Computed values

We ran RPBE-D3(0) on r2SCAN+rVV10 geometries on one Cl atom on free-standing monovacancy (V_C) graphene (remark: barely checked against measurements) and found that its energy released on binding the free atom at its most stable site is 3.17 eV and its energy relative to ½ Cl2 (at its deepest site) is -1.87 eV. We ran DFT-r2SCAN on an In atom (bonded to 5 O; 3.46 Å from the defect) at an O vacancy (charge +2; the missing O was bonded to 2 Ga and 1 Zn; nearest metals Ga at 2.3 Å, Zn at 2.4 Å, Ga at 2.4 Å, Ga at 3.1 Å and In at 3.5 Å) in amorphous InGaZnO4 (remark: not checked against measurements; a learned potential made the glass; without the cell's charged background, about 0.2 eV higher per unit of positive charge; with the core hole its sign may differ) and found that its In 1s BE shift (initial state only) vs. mean In BE of the defect-free film is -0.22 eV and its initial-state In 1s core-level binding energy shift relative to the same atom in the defect-free structure is 0.01 eV. When a Zn atom (bonded to 4 O at 1.96 to 2.10 Å) in amorphous multicomponent oxide with In, Ga and Zn cations in a mole ratio of 5:1:6 (defect-free, quenched sample 4) is calculated with r2SCAN with semicore states (remark: such values missed their lab check; a learned potential made the glass), the ⁶⁷Zn NQCC (C_Q) is 17.4 MHz. When the reaction Mo(N(CH3)2)2* + H* → Mo(N(CH3)2)* + HN(CH3)2* on Si-terminated Mo5Si3(110) is calculated with r2SCAN+rVV10//rev-vdW-DF2 (remark: this method puts whole depositions too far uphill), the ΔEr (each adsorbed species calculated separately) is 0.32 eV. We ran DFT-r2SCAN on glide on (111) with slip vector 1/2[1-10] in nickel disilicide (Fm-3m, no. 225) (between atomic planes 1.52 Å apart, under 2% compressive biaxial strain in the plane) and found that its modulus of the Burgers vector for this slip is 3.732 Å. We ran CCSD(T)//ωB97X-D3(BJ) on AsOCl → AsO + Cl (gas phase) (remark: not checked against measurements) and found that its bond dissociation energy at 0 K is 3.38 eV. When the gas-phase ion-pair formation e⁻ + BEtCl2 → BEtCl⁺ + Cl⁻ + e⁻ is calculated with ωB97M-V//ωB97X-D3(BJ) (remark: not checked against measurements), the thermochemical threshold at 0 K is 8.16 eV. When Cl substituting for Pt in an off-center position in Pt2Al3 (P-3m1, no. 164) is calculated with DFT-r2SCAN (remark: not checked against measurements), the formation energy relative to the most stable Cl site in the extreme Pt-rich limit, where a native defect has zero formation energy is 0.56 eV, the formation energy relative to the most stable Cl site in the extreme Al-rich limit, where a native defect has zero formation energy is 0.00 eV and the formation energy above that of the most favorable Cl site, for chemical potentials at the middle of their allowed range is 0.00 eV. When the reaction Si-H* + BuSH → Si-SBu* + H2 (BuSH = butanethiol) on β-Si3N4(0001) with Si-H and NH surface densities of 6.0 and 6.0 nm⁻² (1.50 nm² cell, gas at 10 Pa) is calculated with transition-state theory on optB88-vdW//r2SCAN+rVV10 (remark: not checked against measurements), the decadic logarithm of the rate constant for release of the gaseous product from the surface in s⁻¹ at 250 °C is 12.6. We ran DFT-HSE06 on the Te_Si-V_Si complex in diamond cubic silicon (charge -1, spin 1/2, about Cs symmetry, nucleus: Si with 4 Si at 2.36 Å, 4.0 Å from the atom with the most spin, mean of 2 alike) (remark: the isotropic part lacks core polarization) and found that its smallest-magnitude principal value of the ²⁹Si hyperfine tensor is -9.14 MHz, its ²⁹Si hyperfine parameter A2 (principal values ordered by magnitude) is -9.32 MHz and its largest-magnitude principal value of the ²⁹Si hyperfine tensor is -15.0 MHz. When SiH2I2* on Si-terminated HfSi(210) (cell axes b < c < a) is calculated with rev-vdW-DF2 (remark: this method missed its lab check on binding energies; some starts fell apart, so it may be short-lived), the harmonic-oscillator adsorption free energy at 10 Pa, 200 °C is -0.77 eV, the harmonic-oscillator adsorption free energy at 10 Pa, 300 °C is -0.50 eV and the harmonic-oscillator adsorption free energy at 10 Pa, 400 °C is -0.23 eV. When the reaction RhCp(CO)2* → Rh(cyclo[CCHCHCHCH])(CO)2* + H* on Rh(211) is calculated with rev-vdW-DF2 (remark: this method missed its lab check; the barrier may be too low, as DFT didn't follow the whole path; it probably has a faster way to split), the apparent activation barrier, referenced to the gas-phase reactant is -4.29 eV. When In on Ti's site in cubic SrTiO3 (Pm-3m) is calculated with DFT-HSE06 (remark: this charge state isn't settled), the shortest In–O separation, defect charge 0 is 2.07 Å, the In off-site displacement, q = 0 is 0.04 Å, the shortest In–O separation, defect charge -1 is 2.08 Å and the In off-site displacement, q = -1 is 0.00 Å. When the dissociation of adsorbed MoO2Br2 into adsorbed MoOBr2 and O on Mo(321) is calculated with harmonic transition-state theory on rev-vdW-DF2 (remark: this method missed its lab check on barriers; a pose with a barely broken bond is lower; it probably has a faster way to split; further bonds break past the saddle), the log10 of the backward rate constant in site⁻¹ s⁻¹ at 300 °C and unit coverages is 8.8. When a Sc_In center in cubic indium oxide (charge +1, spin 1/2, on the In site with 6 O at a mean 2.19 Å, about C1 symmetry, nucleus: In with 6 O at 2.14 to 2.35 Å, 2.35 Å from the atom with the most spin, mean of 2 alike) is calculated with PBEsol on HSE06 geometries, the ¹¹⁵In nuclear quadrupole coupling constant is 165 MHz and the site spin magnetisation (Voronoi-cell integration) is -0.001 electrons. We ran PBE0-D3(BJ) on the gas-phase reaction Ga(tfac)3 → Ga(tfac)2 + tfac (tfac: trifluoroacetylacetonato) (remark: not checked against measurements) and found that its ΔH_diss(298 K) of the bond is 374.2 kJ mol⁻¹ and its reaction entropy change at 298 K, 1 bar is 216 J/(mol K). We ran LC-ωPBE-D3(BJ)/SMD//B3LYP-D4 on Si–O bond cleavage at SiF2-O in the SiF2O(SiH2O)2 ring (a cluster model of strained SiO2) by H3PO4 in aqueous solution (3 further explicit waters, etchant at 1 mol/L, associative path) (remark: this method missed its lab check; in ωB97M-V/SMD it lies below a neighboring minimum, so is no barrier from that side) and found that its ΔG of TS1 for Si-O bond formation at 25 °C with respect to the separate reactants is 31.2 kJ mol⁻¹. We ran PBEsol on r2SCAN geometries on an N vacancy (4.4 Å into the electrode from the electrode's outer plane; nearest its centre are Ta at 1.9 Å, Ta at 1.9 Å and Ta at 1.9 Å) in a stack of TaN(001)/a-HfO2/TaN(001) MIM structure with 4.8 added oxygen atoms per nm² (remark: atoms' shifts narrowly missed their lab check; one small model of the interface; the stack has a lower, rebuilt form) and found that its mean initial-state Ta 4f core-electron binding energy shift (ΔCEBE) induced by the defect on 2 atoms lying 1.9 Å from its centre, the lower in value of 2 classes at that radius is -0.62 eV, its defect-induced Ta 4f core-level binding energy shift (initial-state approximation, single atom at 1.9 Å from the defect centre, higher-valued of 2 groups there) is -0.37 eV, its initial-state Ta 4f BE with the defect minus that without it, for one atom 2.1 Å from the defect center is -0.70 eV, its average initial-state Ta 4f BE shift due to the defect for 2 atoms 2.2 Å from its center is -0.42 eV, its initial-state N 1s BE with the defect minus that without it, for one atom 2.9 Å from the defect center is -0.09 eV and its initial-state ΔBE(N 1s) due to the defect (single atom, lower ΔBE of 2 site types 3.0 Å from defect center) is -0.12 eV. We ran transition-state theory on rev-vdW-DF2//r2SCAN+rVV10 on the reaction AlMe3 → AlMe2* + Me* (AlMe3 = trimethylaluminium) at a full inhibitor layer of aniline (bound by aniline → C6H6N* + ½ H2; 1.9 per nm²), less one molecule per cell, on clean (0001) facet of Ru (1.57 nm² cell, gas at 10 Pa) (remark: not checked against measurements; other bonds change too; with estimated vibrations) and found that its log10 of the back-reaction rate constant in s⁻¹ at 250 °C is 10.3 and its log10 of the probability of reaction per gas-surface collision at 250 °C is 0.0. When HfCl4 adsorbed on a full inhibitor layer of acetic acid (bound by AcOH + OH* → C2H3O2* + H2O; 5.4 per nm²), less one molecule per cell, on a-Al2O3 (7.2 OH/nm²) (1.11 nm² cell) is calculated with rev-vdW-DF2//r2SCAN+rVV10 (remark: not checked against measurements; includes a rearrangement of the surface; one patch of a glass that a learned potential made; the reference layer relaxed to a lower form; the slab has a lower form), the adsorption energy for molecular (undissociated) adsorption, negative if favorable is -1.43 eV. When the gas-phase oxidative addition Rh(acac) + SiH2Cl2 → Rh(SiH2Cl)(acac)Cl (acac: acetylacetonate) is calculated with PW6B95-D3(BJ)//ωB97X-D3(BJ) (remark: the same calculation in ωB97M-V missed its lab check on activation energies; a ground state's spin is unsure), the enthalpy of the singlet transition state for step 2 of 2 relative to the separated reactants at 298 K is -154.6 kJ mol⁻¹. When the reaction MoCl5 → MoCl4* + Cl* at a full inhibitor layer of aniline (bound by aniline + OH* → C6H6N* + H2O; 3.6 per nm²), less one molecule per cell, on (0001) surface of wurtzite CoO bearing 5.7 bridging OH groups per square nanometre, representing cobalt native oxide (1.40 nm² cell, gas at 10 Pa) is calculated with transition-state theory on r2SCAN+rVV10 (remark: not checked against measurements; a higher saddle may lie on the way; a product has no bond to the surface, and might desorb; from a constrained structure, not a true saddle; its electronic state is in doubt; with estimated vibrations), the common logarithm of the net per-site reaction rate in s⁻¹ at 250 °C, competition from other reactions ignored is 4.1 and the common logarithm of the net per-site reaction rate in s⁻¹ at 400 °C, competition from other reactions ignored is 4.1. We ran DFT-PBEsol on oxygen interstitial solute in the (103)[010] symmetric tilt grain boundary of WSi2 with the C11b structure (one solute atom per 1.00 nm²) (remark: not checked against measurements) and found that its Rice-Wang ΔW_sep per solute, no solute migration to a better surface site after cleavage (< 0 embrittling) is -3.28 eV. We ran rev-vdW-DF2//r2SCAN+rVV10 on the reaction Mo(cht)(CO)3 → C10H7MoO3* + H* (by C-H scission, with the H going to the surface's N; Mo(cht)(CO)3 = tricarbonyl(cycloheptatriene)molybdenum) on pristine TiN(100) (1.16 nm² cell) (remark: r2SCAN+rVV10 missed its lab check on barriers; the adsorbed molecule has a nearly broken bond) and found that its reaction barrier from the adsorbed state is 1.80 eV. We ran DFT-HSE06 on a Ti_Hf center in m-hafnium oxide (remark: this charge state isn't settled) and found that its shortest Ti–O separation, defect charge +2 is 1.89 Å, its Ti off-site displacement, q = +2 is 0.24 Å, its shortest Ti–O separation, defect charge 0 is 1.87 Å, its Ti off-site displacement, q = 0 is 0.10 Å, its shortest Ti–O separation, defect charge -1 is 2.01 Å and its Ti off-site displacement, q = -1 is 0.05 Å. We ran B2GP-PLYP-D3(BJ)//ωB97X-D3(BJ) on the gas-phase dissociative ionization e⁻ + Si(OH)2(OMe)2 → Si(OH)2(OMe)⁺ + OCH3 + 2 e⁻ (remark: not checked against measurements) and found that its thermochemical threshold at 0 K is 11.71 eV. We ran r2SCAN on r2SCAN+rVV10 geometries on an N atom (in N2O; bonded to N and O) of reacted N2O (turned into CH3N2O (with CH3 from the slab, on Si)) on silylated SiO2 (α-cristobalite, (101) face) with 2.4 –OSi(CH₃)₃ and 2.4 residual OH per nm² (coverage 0.61 per nm²) (remark: one of several forms of this termination; other products may be lower) and found that its Bader atomic charge q(N) in the electronic ground state is 0.14 e, its Bader charge on core-ionised N, counting the hole's positive charge is -0.21 e and its adsorbate Bader electron gain in the core-hole state (overstates charge transfer) is 0.42. When a suspended (111)-oriented film, 4.91 nm in thickness, of cobalt disilicide (Fm-3m, no. 225) (48 atomic layers, both faces Si-terminated and cut 0.77 Å above the next Co layer, 300 K, current along [1-21]) is calculated with DFT-r2SCAN (remark: not checked against measurements), the ballistic Landauer conductance per width is 47.7 G₀/nm, the Sharvin conductance per unit area is 0.753 ×10¹⁵ S/m², the specific ballistic conductance (G/A) divided by its bulk value is 0.928 and the σ/σ_bulk (same constant τ) is 0.781. When a freestanding 1.73-nm-diameter nanowire oriented along the [100] direction of scandium trialuminide (Pm-3m, no. 221) (56 atoms per repeat, as Al42Sc14) is calculated with DFT-r2SCAN (remark: this method missed its lab check on elements' work functions), the electron work function is 3.78 eV. When Pca2_1 HfO2:Zr (75% of cation sites) with the dopants placed in successive adjacent cation planes perpendicular to the polar phase's c axis (stress-free, Zr24Hf8O64 cell, lowest unconstrained path found for polarization reversal in 32 formula units) is calculated with r2SCAN+rVV10, the cell volume per cation at the saddle point is 33.75 Å3 and the calculated Eg (at the transition state) is 4.74 eV. We ran rev-vdW-DF2 on r2SCAN+rVV10 geometries on one K atom on free-standing monolayer 1H-WSe2 with two neighbouring Se vacancies in the upper face (remark: the same calculation in r2SCAN+rVV10 missed its lab check) and found that its binding strength at the deepest site, measured from the isolated atom (positive if bound) is 2.15 eV, its energy at the top of the pass-through barrier, relative to the atom far from the sheet is 5.68 eV, its energy change from an adatom on the pristine sheet to the most stable site is -1.26 eV and its transition-state energy for passing through the sheet, relative to an adatom on the pristine sheet is 6.57 eV. We ran r2SCAN+rVV10 on (001)-oriented polar orthorhombic ZrO2 (space group Pca2_1) between short-circuited (110)-oriented niobium electrodes (8 cation planes thick, bcc Nb strained to fit the film, abrupt single-domain model, polarization counted from cubic fluorite, at the interface that the polarization points toward) (remark: not checked against measurements; the film reconstructed here) and found that its d(outermost film cations–first electrode plane) is 2.59 Å, its buckling of the first electrode layer is 0.58 Å, its total Bader charge in the interface-side half of the electrode slab is 2.82 e/nm², its average atoms-in-molecules (AIM) charge q(O) of the film's outermost oxygen is -1.36 e and its signed distance from the film's outermost cation plane to its outermost oxygen atom (outward positive) is 1.38 Å.